Calculated properties

S (space group Cmmm), (001) surface, 7.7 Å film; GGA-PBE; density of states within about 0.2 eV of the Fermi level: 0.478 states/eV per atom
TaSnS2 (space group P63/mmc), neutral Ta vacancy, 32-atom cell, from the pure elements; GGA-PBEsol; formation energy: 4.94 eV
herzenbergite (SnS), (010) face, 8.1 Å slab; GGA-PBE; ionization potential: 5.10 eV [observed: SnS (Pnma): ionisation energy 4.71 eV (single crystal, 300 K, XPS)]
tetragonal B1 Ge2 P1 Ru8 (space group I4mm, tetragonal); optB86b-vdW; formation energy: 0.07 eV per atom
monoclinic Al2 B3 Ga1 In2 P8 (space group Pm, monoclinic); PET-MAD-S 1.6 (machine-learned potential); shear modulus (Hill average): 61.10 GPa; Young's modulus (Hill average): 151.0 GPa; highest zone-centre vibration of the computed cell: 650.9 cm⁻¹; energy of mixing from InGa2AlP4 and InB2AlP4 in the Amm2 structure: 28.21 meV/atom; Poisson's ratio (Hill average): 0.236; Vickers hardness (empirical estimate): 9.226 GPa
M'-YTaO<sub>4</sub>, (010) face, 10.8 Å slab; GGA-PBEsol; mean distance to the nearest neighbour: 1.959 Å; distance between the film's outermost nuclei: 9.990 Å; shortest distance between two atoms: 1.845 Å
2H-PbI<sub>2</sub> (space group P-3m1, trigonal); HSE06@PBE; theoretical smallest direct gap: 2.802 eV [observed: band gap 2.4 eV (approximate)]
hexagonal Hf1 Mo1 N2 (space group P-6m2, hexagonal), (11-20) face, 7.2 Å slab; PW91; density of states within about 0.2 eV of the Fermi level: 0.419 states/eV per atom
L12 Pt<sub>3</sub>Zn (space group Pm-3m, cubic), (111) face, 8.9 Å slab; GGA-PBEsol; density of states within about 0.2 eV of the Fermi level: 0.957 states/eV per atom
orthorhombic Si4 Ti1 W1 (space group F222, orthorhombic), (110) face, 8.1 Å slab; GGA-PBEsol; work function: 4.36 eV
OII-HfO<sub>2</sub>, (001) face, 6.5 Å slab; SevenNet-0 (machine-learned potential); surface energy: 0.76 J/m²
wurtzite GaAs, (10-10) face, 10.5 Å slab; r²SCAN; electron affinity: 3.77 eV [observed: GaAs (F-43m): electron affinity 4.07 eV (300 K)]
MgHgGeSe4 (space group C2); HSE06+D3(BJ) (remark: doubtful: it includes the strain energy of another functional's geometry); energy of mixing from Hg2GeSe4 and Mg2GeSe4 in the I-4 structure: -1.154 meV/atom
rock-salt SnTe (space group Fm-3m, cubic); GGA-PBEsol (remark: doubtful); longitudinal speed of sound in a polycrystal: 3.685 km/s; transverse speed of sound in a polycrystal: 2.186 km/s; elastic Debye temperature: 229.6 K [observed: longitudinal speed of sound 3005 m/s, transverse speed of sound 1838 m/s, or 1.838 km/s, Debye temperature 140 K (cubic)]
orthorhombic Al1 In1 N4 Sc2 (space group Pmm2, orthorhombic), Cd<sub>Al</sub> defect, 1/4 substitution; r²SCAN; lattice constant a: 3.186 Å; lattice constant b: 4.548 Å; lattice constant c: 6.279 Å; mean distance from the doped site to its 6 nearest neighbours: 2.385 Å; change in volume per atom: 2.790 %
orthorhombic Li1 Mg1 O4 V1 (space group Cmcm, orthorhombic), neutral Mg<sub>V</sub> defect, calculated in a cell of 28 atoms; GGA-PBEsol; largest spin moment on one atom: 0.625 μB